With HSE06 on r2SCAN+rVV10 geometries, we obtain for polar orthorhombic Hf0.5Zr0.5O2 with Ti substituting for 6.25% of the cations ((001) film, -1% biaxial strain, one Hf15Zr15Ti2O64 SQS, lowest-barrier unconstrained switching path found, 32 f.u.) a calculated bandgap energy (at the transition state) of 4.74 eV. With HSE06 on r2SCAN+rVV10 geometries, we obtain for an antiparallel bilayer of Bi2Se3 on InSe in AbbA CbAcB stacking (atomic planes listed from the bottom, A/B/C for anions, layers strained to share one in-plane unit cell) (remark: not checked against measurements) a calculated bandgap energy of 1.26 eV. With HSE06, we obtain for Lu-doped tetragonal (P42/nmc) ZrO2 with Lu on 6.25% of cation sites and compensating vacancies on 1.56% of O sites (zero pressure, one Zr30Lu2O63 SQS) (remark: not checked against measurements) a calculated bandgap energy (counting any defect levels) of 5.64 eV. With GGA-PBEsol, we obtain for silicon-doped Hf0.5Zr0.5O2, orthorhombic, space group Pbcn (No. 60), 18.8% cation-site doping (zero pressure, one Hf13Zr13Si6O64 SQS) (remark: not checked against measurements) a calculated bandgap energy (counting any defect levels) of 3.92 eV. With PBEsol with spin-orbit coupling, we obtain for an SnS-type monolayer of SnTe (relaxed from a polar start) (remark: not checked against measurements; it has no polar well) a calculated bandgap energy of 0.43 eV. Calculations on layered hexagonal (held flat) Al0.75Sc0.25N with La on 8.33% of the cation sites (clamped to the wurtzite phase's (0001) plane at -2% biaxial strain, one quasi-random Al32Sc12La4N48 cell) with HSE06 on r2SCAN+rVV10 geometries (remark: this method missed its lab check) yield a calculated bandgap energy (counting any defect levels) of 2.72 eV. Calculations on antipolar Pbca-HfO2 with 9.38% of the host cations replaced by strontium and 4.69% of the oxygen sites left vacant to compensate (zero pressure, one Hf29Sr3O61 SQS) with r²SCAN (remark: not checked against measurements) yield a calculated bandgap energy (counting any defect levels) of 4.56 eV. Calculations on tetragonal (P42/nmc) HfO2 with Si on 6.25% of the cation sites (clamped to the polar phase's (111) plane at -3% biaxial strain, in its own lowest orientation, one quasi-random Hf30Si2O64 cell) with r2SCAN+rVV10 (remark: not checked against measurements; the tetragonal cell is distorted, and is tetragonal only on average) yield a calculated bandgap energy (counting any defect levels) of 5.03 eV. Calculations on planar-constrained hexagonal h-AlN with 16.7% of the cations replaced by B (lattice-matched in plane to wurtzite (0001), biaxially strained by 0%, one SQS supercell (Al40B8N48)) with r2SCAN+rVV10 (remark: the same calculation in HSE06 missed its lab check) yield a calculated bandgap energy (counting any defect levels) of 3.70 eV. Calculations on the α-PbO2 phase of TiO2 with 2 P substituting for Ti and 2 N for O per 8-formula-unit cell (most stable of the configurations tested, unstressed, P21 space group) with HSE06 on r2SCAN+rVV10 geometries (remark: not checked against measurements; the α-PbO2-type cell is probably only metastable; the α-PbO2-type cell's phonons weren't tested) yield a calculated bandgap energy of 3.41 eV. With HSE06, we obtain for wurtzite AlN with Sb on 33.3% of the cation sites (stress-free, one quasi-random Al32Sb16N48 cell) (remark: this method missed its lab check) a calculated bandgap energy (counting any defect levels) of 1.01 eV. With GGA-PBEsol, we obtain for wz-GaN:Mg,Ti with 8.33% Mg and 8.33% Ti as percentages of all cation sites ((0001) film, biaxial strain ε = +2%, one quasi-random cation arrangement in a Ga40Mg4Ti4N48 cell) (remark: the same calculation in HSE06 missed its lab check) a calculated bandgap energy (counting any defect levels) of 1.80 eV.